Calculations on a surface W atom (bonded to 10 W, and to 2 C and Ru of the adsorbate; 0.1 Å above the adsorbate-free surface's top heavy atom) beside intact adsorbed RuCp2 on pristine W(110) (0.88 nm⁻² coverage) with r2SCAN ΔSCF on r2SCAN+rVV10 geometries (remark: its lab check passed, but had no case like this; partly dissociated, with a bond stretched by over 18%) yield a core-level W 4f7/2 binding-energy shift (relative to the substrate's own line) of -0.02 eV, an initial-state part of the W 4f7/2 shift (relative to the substrate's own line) of 0.14 eV and a final-state (screening) part of the W 4f7/2 shift (relative to the substrate's own line) of -0.16 eV.